| Compound | Symmetry | System | Method | Remark | Result |
|---|---|---|---|---|---|
| Ta₂Sr₃O₈ | C2/c | - | Boltzmann equation in r²SCAN | - | share of the lattice thermal conductivity that is tunnelling between modes at 300 K by the Boltzmann equation in r2SCAN 10.12 %; ratio of the best direction's lattice thermal conductivity to the worst's at 300 K by the Boltzmann equation in r2SCAN 1.25; lattice thermal conductivity in r2SCAN at 300 K in the worst direction 3.60 W/(m K); mean width of the phonons, as a share of their frequency, at 300 K by the Boltzmann equation in r2SCAN 2.52 %; mean lattice thermal conductivity at 300 K by the Boltzmann equation in r2SCAN 3.99 W/(m K) |
| cubic perovskite MnSrO₃ | - | (1 1 0) face | r²SCAN+U | - | surface energy 1.4 J/m² |
| Hf₂LuCaN₄ | P2/m | (1 1 1) face | r2SCAN | - | surface energy 1.3 J/m² |
| NiGe | P6/mmm | (101̄0) face, treated as non-magnetic | r2SCAN | - | work function 4.7 eV |
| As2SeS2 | Pnma | - | r²SCAN+rVV10 | - | shear modulus 9 GPa; Young's modulus 22 GPa |
| Zn₄HgTe₅ | Cmc2₁ | - | r²SCAN+rVV10 | - | net moment 0.0 μB per atom |
| CaSc7O4 | R3m | - | r2SCAN | - | largest atomic moment 0.17 μB; magnetisation 0.05 T; size of the spin polarisation at Fermi level 36 %; lead of parallel spins over the best other order 5 meV per magnetic atom |
| IrTcSi₃ | P4̄c2 | - | HSE06 | - | calculated band gap 1.5 eV |
| Ga₂LiSbTe₂ | I4̄m2 | - | r²SCAN+rVV10 | - | net moment 0.0 μB per atom |
| Cu₃As | Pmmn | - | r2SCAN | - | calculated band gap 0.0 eV |
| SnPt₂S₆ | P3̄1m | temperature: 300 | r²SCAN+rVV10 | - | lattice thermal conductivity in its best direction at 300 K by the Boltzmann equation in r2SCAN 52.22 W/(m K); mean lattice thermal conductivity with one isotope of each element at 300 K by the Boltzmann equation in r2SCAN 36.51 W/(m K); share of the heat-carrying phonons' scattering that is by four-phonon collisions at 300 K by the Boltzmann equation in r2SCAN 4.9 %; free path beyond which half of the heat is carried at 300 K by the Boltzmann equation in r2SCAN 148.9 nm; lattice thermal conductivity along a at 300 K by the Boltzmann equation in r2SCAN 52.22 W/(m K); lattice thermal conductivity along b at 300 K by the Boltzmann equation in r2SCAN 52.22 W/(m K) |
| K2TaSbO6 | Fm-3m | - | G0W0 with spin-orbit coupling | - | calculated band gap 5.1 eV |
| FeSbO₄ | P2₁/c | - | r²SCAN+U | - | volume 11 Å³ per atom |
| HfSc₃Si₄O₁₃N | C2/m | - | r2SCAN | - | density 4.21 g/cm³; cohesive energy 6.85 eV/atom |
| TiZnCu₂Te₄ | P4̄2m | - | HSE06+D3 | - | net moment 0.0 μB per atom |
| NbW2GeSi5 | I4mm | - | r2SCAN | - | density 8.85 g/cm³; energy above competing phases 55 meV/atom; cohesive energy 5.81 eV/atom; states at Fermi level 0.20 per eV per atom |
| AlIn₂Li₂Ge₂As | Imm2 | - | r2SCAN | - | energy of formation -0.4 eV per atom |
| IrRhCa | Cmcm | (0 0 1) face | r2SCAN | - | surface energy 1.6 J/m² |
| Hf₂La₂O₇ pyrochlore | - | temperature: 300 | HSE06 | - | lattice thermal conductivity along c at 300 K by the Boltzmann equation in HSE06 2.50 W/(m K) |
| FeO | Ama2 | - | r²SCAN+U | - | calculated band gap 1.1 eV |
| Sc₃Na₅Se₄ | P3̄m1 | - | r2SCAN | - | bulk modulus 20 GPa |
| Pt₃Bi₃O₁₁ | Pn3̄ | - | r2SCAN | - | volume 12 Å³ per atom |
| BiPtTh | F4̄3m | - | r²SCAN+rVV10 | - | net moment 0.0 μB per atom |
| AuK₂AsS₄ | P2₁/m | - | HSE06 | or more | hole mass in HSE06, in the heaviest direction 50 mₑ |
| trigonal Ge₅Sb₂Te₈ | - | - | HSE06 | - | calculated band gap 0.5 eV |
| Ruddlesden-Popper Ba2SnO4 | I4/mmm | wavelength: 248, thickness: 2000, diameter: 50, bias: 3, gap: HSE06, bands: semilocal | HSE06, with r²SCAN's spin-orbit correction | - | calculated band gap in the photodiode 4.45 eV |
| KB₃Se₅ | P2₁2₁2 | - | DD-r²SCANH with spin-orbit coupling | - | excess of the least direct gap over the band gap by DD-r2SCANH 0.32 eV |
| Ir₂CdO₄ | Fd3̄m | - | HSE06 | - | calculated least direct gap 1.90 eV |
| NiMgLi₃O₂F₃ | I4mm | - | r2SCAN | - | energy of formation -2.7 eV per atom |
| V₂Ca₃O₈ | P2₁/c | - | HSE06 | - | volume 16 Å³ per atom |
| AlZnSbTe | P3m1 | wavelength: 248 | HSE06 with independent particles | - | absorption coefficient at 248 nm on HSE06's bands 125.75 per μm; electronic permittivity by independent particles on HSE06's bands 8.09 |
| Y2Al2C3 | R-3m | (0001) surface | r2SCAN | - | work function 3.8 eV |